First-principles data

crystal  space group  case  theory  remark  result
c-zirconium(IV) nitride  I-43d  N vacancy (VN)  DD-RSH-CAM  further charges may be stable  (+3/+2) CTL above the VBM 0.58 eV; (+3/+2) CTL below the CBM 0.87 eV; (+2/+1) CTL above the VBM 0.80 eV; (+2/+1) CTL below the CBM 0.65 eV; (+1/0) CTL above the VBM 1.44 eV; (+1/0) CTL below the CBM 0.00 eV
orthorhombic AlGaO4Zn  Imma  Mg-for-Al substitution (MgAl)  r2SCAN with HSE06 band edges  further charges may be stable  (0/−1) CTL above the VBM 0.92 eV; (0/−1) CTL below the CBM 4.18 eV
trigonal ordered MgTe0.8Se0.2  P3m1  Se vacancy (VSe), site 1b at 1/3 2/3 0.02  r2SCAN+rVV10 with HSE06 band edges  -  (+2/0) CTL above the VBM 1.53 eV; (+2/0) CTL below the CBM 1.18 eV
tetragonal GeO6SbSc  P42nm  Si-for-Sb substitution (SiSb)  DFT-HSE06  further charges may be stable  (0/−1) CTL above the VBM 0.87 eV; (0/−1) CTL below the CBM 2.92 eV
tetragonal CuGaO3SSr2  P4/nmm  Cu vacancy (VCu)  r2SCAN with HSE06 band edges  -  (0/−1) CTL above the VBM 0.10 eV; (0/−1) CTL below the CBM 1.96 eV
orthorhombic hafnium dioxide  Pca21  P interstitial (P_i)  DFT-HSE06  -  (−1/−3) CTL above the VBM 4.32 eV; (−1/−3) CTL below the CBM 1.76 eV
monoclinic C6H5Cl2NaO4S  P21/c  Cl vacancy (VCl)  DFT-HSE06  -  (0/−1) CTL above the VBM 3.72 eV; (0/−1) CTL below the CBM 1.07 eV
α-quartz germanium oxide  P3121  Y–Al defect pair (YGe–AlGe)  PBE0  Al_Ge–Y_Ge can rearrange into a lower defect; the host may rearrange around Al_Ge–Y_Ge(+2)  (+2/0) CTL above the VBM 0.63 eV
La2Pd2O5  P42/m  Hf on La's site  DFT-HSE06  further charges may be stable  (+1/0) CTL above the VBM 2.30 eV; (+1/0) CTL below the CBM 0.58 eV
TeSe5  C2  F on Se's site, site 4c at 0.11 0.62 0.82  DD-RSH-CAM  -  (+1/0) CTL above the VBM 0.40 eV; (+1/0) CTL below the CBM 0.94 eV; (0/−1) CTL above the VBM 0.98 eV; (0/−1) CTL below the CBM 0.37 eV
cubic BeSe4Zn3  P-43m  H interstitial (H_i)  r2SCAN with HSE06 band edges  -  (+1/−1) CTL above the VBM 1.51 eV; (+1/−1) CTL below the CBM 1.48 eV
monoclinic IGZO  P2/m  N–N defect pair (NO–NO), an ordered alloy  DFT-r2SCAN  N_O–N_O(+3) may not be converged  (+3/+2) CTL above the VBM 0.88 eV
MgHgTe2  I-42d  La on Hg's site  r2SCAN+rVV10 with HSE06 band edges  -  (+1/−1) CTL above the VBM 1.48 eV; (+1/−1) CTL below the CBM 0.15 eV
trigonal As2CaO6  P-31m  O vacancy (VO)  r2SCAN with HSE06 band edges  further charges may be stable  (+2/0) CTL above the VBM 2.94 eV; (+2/0) CTL below the CBM 2.77 eV; (0/−1) CTL above the VBM 4.53 eV; (0/−1) CTL below the CBM 1.18 eV; (−1/−2) CTL above the VBM 4.96 eV; (−1/−2) CTL below the CBM 0.75 eV
CuCdGaS3  Cm  Tm on Cd's site  r2SCAN with HSE06 band edges  4f levels left out  (+1/0) CTL above the VBM 1.39 eV; (+1/0) CTL below the CBM 0.02 eV
sulvanite (Cu3S4V)  -  native Cu interstitial (Cu_i)  DD-RSH-CAM  -  (+1/0) CTL above the VBM 0.86 eV; (+1/0) CTL below the CBM 1.80 eV